Task: estimate the PBEsol result for InGaO$_3$ (R$\bar{3}$) ((0001) plane strained biaxially by +2.4%, remaining dimensions unchanged).
Answer: hole effective mass (harmonic mean over directions) 2.453 mₑ, E(ε) − E(0) 17.48 meV/atom and average in-plane stress (tensile positive) 10.30 GPa